Formula  Symmetry  Method  Result
Co3 Ga1 La6  P2_1/m, No. 11  r2SCAN  free-carrier plasma frequency 1.67 eV; root-mean-square Fermi velocity 1.95 ×10⁵ m/s; ρ0 × λ 38.7 ×10⁻¹⁶ Ω m²; plasma frequency along the direction where it is lowest 1.31 eV; largest principal plasma frequency 2.01 eV; ρλ product along the best axis 31.6 ×10⁻¹⁶ Ω m²
Ag1 Ba1 In2 Sn1  Imm2, No. 44  r2SCAN  interband ε2 at 0.5 eV 40; interband ε2 at 0.75 eV 28; interband ε2 at 1 eV 25; interband ε2 at 1.25 eV 22; interband ε2 at 1.5 eV 19; interband ε2 at 2 eV 25
Co1 Cr2 Ir9  P4/mmm, No. 123  r2SCAN  modulus of the Cr atomic spin moment with SO coupling 2.37 μB; modulus of the Co atomic spin moment with SO coupling 1.89 μB; modulus of the Ir atomic spin moment with SO coupling 0.30 μB; total spin magnetic moment with spin-orbit coupling 0.42 μB per formula unit
Cu2CdSnTe2S2  Fmm2  r2SCAN+rVV10  bulk modulus K 61 GPa